Crystal; Symmetry; System; Theory; Remark; Result
monoclinic hafnium oxide; P2₁/c; sulfur-lanthanum pair (S_O–La_Hf), ground-state configuration in each charge state; DFT (r2SCAN); not checked against measurements; "trace of the relaxation volume tensor for q = +1, EF at the VBM 19.3 Å3; relaxation volume of the defect with charge +1, electron chemical potential at the CBM 20.2 Å3; ∂E^f/∂ε_biax, (001) plane, tensile ε > 0, q = +1, EF = VBM -496 meV/%; dE_f/dε (uniaxial stress ∥ [100], tensile ε > 0, q = +1, EF = E_VBM) -140 meV/%"
anatase titanium dioxide; -; interstitial copper, at the lowest point of the migration energy curve; DFT-PBEsol; not checked against measurements; "trace of the relaxation volume tensor for q = +1, EF at the VBM 6.9 Å3; relaxation volume of the defect with charge +1, electron chemical potential at the CBM 5.7 Å3"